Computed values

PBE predicts that InGa3N4 (space group Pm) has a cell parameter a of 5.381 Å, a lattice parameter b of 3.299 Å and a unit cell dimension c of 5.749 Å. PBEsol gives rhombohedral SnPbZrTiO6 (space group R3m, rhombohedral) an E_form of -2.47 eV per atom. HSE06@PBE gives a 2D sheet of Si3H (F substituted for the outermost H atoms) an ionisation energy of 6.64 eV. PET-OMat-S (machine-learned potential) predicts that the (11-20) surface of HfTaN2 (space group P-6m2) (4.6 Å film) has a specific surface energy of 2.12 J/m².